First-principles data

RPBE on r2SCAN+rVV10 geometries gives a ferroelectric o-phase (Pca21) Hf0.5Zr0.5O2 (001) layer between two grounded Mo (110) contacts (8 cation planes thick, ordered alloy, bcc Mo strained to fit the film, abrupt single-domain model, polarization counted from cubic fluorite, with Sc in place of all the outermost cations and 1/2 O removed for each outermost cation at its top interface, at the top electrode) (remark: the same calculation in r2SCAN+rVV10 missed its lab check; includes any change in the interface's bonding) a change in the electron barrier on polarization switching (pointing away from the electrode minus toward it) of 1.63 eV.